DFT results

optB88-vdW//rev-vdW-DF2 gives the elementary step CH3CH(CH3)OH* → CH3CH(CH2)OH* + H* on the Ru(0001) surface precovered by 1.9 chd nm⁻² (1.59 nm² cell, chd: 1,3-cyclohexadiene) (remark: the same calculation in rev-vdW-DF2 missed its lab check on clean surfaces' barriers) an E_TS − E_IS, with the adsorbed reactant as initial state of 0.89 eV.
rev-vdW-DF2 gives the reaction IrCp(CO)2* → IrCp(CO)* + CO* on Ir(211) precovered with 7.7 NH per nm² (1.82 nm² cell) (remark: this method missed its lab check on clean surfaces' barriers) an E_TS − E_IS, with the adsorbed reactant as initial state of 0.34 eV, an E_a,app (from the gas-phase reactant) of -2.46 eV and a TS energy shift, covered minus clean surface, gas-referenced of 2.37 eV.